DFT results

N8 O2 Ti9 (001) surface in P-1 by r²SCAN -> work function 3.16 eV
B1 Mo1 Re2 (021) surface in Cmcm by r²SCAN -> work function 4.71 eV
Ga1 Ru2 Sc4 Zn1 (113) surface in P4/mmm by r²SCAN -> work function 3.57 eV
Al1 Ga2 Ta1 (111) surface in P4/mmm by r²SCAN -> work function 4.35 eV
Co1 Cu2 Ga7 (101) surface in P4/mnc, no spin by r²SCAN -> work function 4.20 eV
K1 N4 O8 Ti8 (0001) surface in P-3m1 by r²SCAN -> work function 2.18 eV
praseodymium disilicide (105) surface in I4₁/amd by r²SCAN -> work function 3.72 eV
Nb3RuPtB4 in Pmmn, (112) surface by PBEsol -> work function 4.64 eV